one-shot HSE06 on r2SCAN+rVV10 orbitals and geometries run on slab model of the tetragonal ZrO2 (101) surface (P42/nmc, free-standing, 6 cation layers), indexed on a 3.6 × 3.6 × 5.2 Å cell, bare, doped with 1 Nb for Zr and 1 N for O per 45 Å² cell, dopants in the outermost cation layer (remark: not checked against measurements; the k-mesh can miss a band edge) finished: vacuum level on the side nearer the dopants minus the valence band edge energy = 7.46 eV, far-side ionization potential (IP) = 7.57 eV, electron affinity of the surface near the dopants = 2.34 eV, electron affinity χ on the far side of the film = 2.45 eV, theoretical energy gap (counting any surface states) = 5.1 eV
HSE06 on r2SCAN+rVV10 geometries run on slab model of the tetragonal Hf0.5Zr0.5O2 (112) surface (P42/nmc, free-standing, 8 cation layers), indexed on a 3.6 × 3.6 × 5.2 Å cell, Hf and Zr in alternate planes, at -1.5% biaxial strain, bare (remark: this method missed its lab check; the k-mesh can miss a band edge) finished: ionisation potential from the bulk valence band maximum averaged over the two faces = 8.02 eV